MgNi3S4 (P-43m); r²SCAN; volume per atom: 17 Å^3/atom
PtSe6Sn2 (R-3); LDA; volume per atom: 23 Å^3/atom
ordered Cd0.2Zn0.8Se (R3m), -2.25% biaxial strain in the (0001) plane; vdW-DF2; volume per atom: 26 Å^3/atom
AsMg2PSr (I4mm); LDA; volume per atom: 22 Å^3/atom
AgScTe2 (P-42_1m); r2SCAN+D3(BJ)-ATM; volume per atom: 26 Å^3/atom
PdRb2Se2 (Immm); r²SCAN; volume per atom: 30 Å^3/atom
AsGaIn5PSb4 (Cm), +0.5% uniaxial strain along [100]; r²SCAN; volume per atom: 31 Å^3/atom
CoFe2Si (C2/m); r2SCAN+rVV10; volume per atom: 11 Å^3/atom